We ran transition-state theory on PBE0-D3(BJ) on the gas-phase reaction Si(NMe2)4 + NH3 → Si(NH2)(NMe2)3 + HNMe2 (remark: not checked against measurements; the barrier from the reactants' complex may be much higher) and found that its log10 of the pseudo-first-order rate coefficient (s⁻¹) at 200 °C under 100 Pa of the co-reactant is -14.2, its log10 of the pseudo-first-order rate coefficient (s⁻¹) at 300 °C under 100 Pa of the co-reactant is -11.3 and its log10 of the pseudo-first-order rate coefficient (s⁻¹) at 400 °C under 100 Pa of the co-reactant is -9.3. We ran transition-state theory on r²SCAN-D4//PBE0-D3(BJ) on the gas-phase reaction Si(NMe2)4 + HF → SiF(NMe2)3 + HNMe2 (remark: not checked against measurements; the barrier from the reactants' complex may be much higher) and found that its log10 of the pseudo-first-order rate coefficient (s⁻¹) at 200 °C under 100 Pa of the co-reactant is -0.4, its log10 of the pseudo-first-order rate coefficient (s⁻¹) at 300 °C under 100 Pa of the co-reactant is 0.1 and its log10 of the pseudo-first-order rate coefficient (s⁻¹) at 400 °C under 100 Pa of the co-reactant is 0.4. When the gas-phase reaction MoCl4 + NH3 → MoCl3(NH2) + HCl is calculated with transition-state theory on PBE0-D3(BJ) (remark: not checked against measurements; the barrier from the reactants' complex may be much higher), the log10 of the pseudo-first-order rate coefficient (s⁻¹) at 200 °C under 100 Pa of the co-reactant is -2.2, the log10 of the pseudo-first-order rate coefficient (s⁻¹) at 300 °C under 100 Pa of the co-reactant is -1.2 and the log10 of the pseudo-first-order rate coefficient (s⁻¹) at 400 °C under 100 Pa of the co-reactant is -0.4. When the gas-phase reaction Ta(NEt2)5 + H2S → Ta(NEt2)4(SH) + HNEt2 is calculated with transition-state theory on ωB97M-V//PBE0-D3(BJ) (remark: not checked against measurements; the barrier from the reactants' complex may be much higher), the log10 of the pseudo-first-order rate coefficient (s⁻¹) at 200 °C under 100 Pa of the co-reactant is -3.3, the log10 of the pseudo-first-order rate coefficient (s⁻¹) at 300 °C under 100 Pa of the co-reactant is -2.5 and the log10 of the pseudo-first-order rate coefficient (s⁻¹) at 400 °C under 100 Pa of the co-reactant is -1.9. When the gas-phase reaction TiF4 + H2S → TiF3(SH) + HF is calculated with transition-state theory on PBE0-D3(BJ) (remark: not checked against measurements; the saddle lies below the separated products; the barrier from the reactants' complex may be much higher), the log10 of the pseudo-first-order rate coefficient (s⁻¹) at 200 °C under 100 Pa of the co-reactant is -4.8, the log10 of the pseudo-first-order rate coefficient (s⁻¹) at 300 °C under 100 Pa of the co-reactant is -3.4 and the log10 of the pseudo-first-order rate coefficient (s⁻¹) at 400 °C under 100 Pa of the co-reactant is -2.3. When the gas-phase reaction Cu(dmap)2 + H2O → Cu(OH)(dmap) + Hdmap (dmap: 1-dimethylamino-2-propoxo) is calculated with transition-state theory on ωB97M(2)//PBE0-D3(BJ) (remark: not checked against measurements; the saddle lies below the separated products; the barrier from the reactants' complex may be much higher), the log10 of the pseudo-first-order rate coefficient (s⁻¹) at 200 °C under 100 Pa of the co-reactant is -0.6, the log10 of the pseudo-first-order rate coefficient (s⁻¹) at 300 °C under 100 Pa of the co-reactant is 0.9 and the log10 of the pseudo-first-order rate coefficient (s⁻¹) at 400 °C under 100 Pa of the co-reactant is 1.1. We ran transition-state theory on r²SCAN-D4//PBE0-D3(BJ) on the gas-phase reaction Li(iPr-amd) + H2O → Li(OH) + HiPr-amd (iPr-amd: N,N'-diisopropylacetamidinato) (remark: not checked against measurements; the saddle lies below the separated products; the reactants first form a complex; the barrier from the reactants' complex may be much higher) and found that its log10 of the pseudo-first-order rate coefficient (s⁻¹) at 200 °C under 100 Pa of the co-reactant is 3.5, its log10 of the pseudo-first-order rate coefficient (s⁻¹) at 300 °C under 100 Pa of the co-reactant is 4.2 and its log10 of the pseudo-first-order rate coefficient (s⁻¹) at 400 °C under 100 Pa of the co-reactant is 4.6. We ran transition-state theory on PBE0-D3(BJ) on the gas-phase reaction PdCp(allyl) + H2O → Pd(allyl)(OH) + CpH (remark: not checked against measurements; the saddle lies below the separated products; the barrier from the reactants' complex may be much higher) and found that its log10 of the pseudo-first-order rate coefficient (s⁻¹) at 200 °C under 100 Pa of the co-reactant is -6.3, its log10 of the pseudo-first-order rate coefficient (s⁻¹) at 300 °C under 100 Pa of the co-reactant is -3.7 and its log10 of the pseudo-first-order rate coefficient (s⁻¹) at 400 °C under 100 Pa of the co-reactant is -2.6. When the gas-phase reaction POCl3 + HF → POFCl2 + HCl is calculated with transition-state theory on ωB97M-V//PBE0-D3(BJ) (remark: not checked against measurements; the barrier from the reactants' complex may be much higher), the log10 of the pseudo-first-order rate coefficient (s⁻¹) at 200 °C under 100 Pa of the co-reactant is -18.2, the log10 of the pseudo-first-order rate coefficient (s⁻¹) at 300 °C under 100 Pa of the co-reactant is -14.4 and the log10 of the pseudo-first-order rate coefficient (s⁻¹) at 400 °C under 100 Pa of the co-reactant is -11.8. We ran transition-state theory on PBE0-D3(BJ) on the gas-phase reaction PtMe2(cod) + H2O → PtMe(OH)(cod) + CH4 (cod: 1,5-cyclooctadiene) (remark: not checked against measurements; the barrier from the reactants' complex may be much higher) and found that its log10 of the pseudo-first-order rate coefficient (s⁻¹) at 200 °C under 100 Pa of the co-reactant is -11.7, its log10 of the pseudo-first-order rate coefficient (s⁻¹) at 300 °C under 100 Pa of the co-reactant is -9.2 and its log10 of the pseudo-first-order rate coefficient (s⁻¹) at 400 °C under 100 Pa of the co-reactant is -7.5. We ran transition-state theory on r²SCAN-D4//PBE0-D3(BJ) on the gas-phase reaction Mo(NtBu)2(NMe2)2 + H2 → Mo(NtBu)2H(NMe2) + HNMe2 (remark: not checked against measurements) and found that its log10 of the pseudo-first-order rate coefficient (s⁻¹) at 200 °C under 100 Pa of the co-reactant is -9.1, its log10 of the pseudo-first-order rate coefficient (s⁻¹) at 300 °C under 100 Pa of the co-reactant is -6.9 and its log10 of the pseudo-first-order rate coefficient (s⁻¹) at 400 °C under 100 Pa of the co-reactant is -5.4. When the gas-phase reaction MgCp2 + NH3 → MgCp(NH2) + CpH is calculated with transition-state theory on PBE0-D3(BJ) (remark: not checked against measurements; the saddle lies below the separated products; the barrier from the reactants' complex may be much higher), the log10 of the pseudo-first-order rate coefficient (s⁻¹) at 200 °C under 100 Pa of the co-reactant is -5.1, the log10 of the pseudo-first-order rate coefficient (s⁻¹) at 300 °C under 100 Pa of the co-reactant is -3.6 and the log10 of the pseudo-first-order rate coefficient (s⁻¹) at 400 °C under 100 Pa of the co-reactant is -2.5.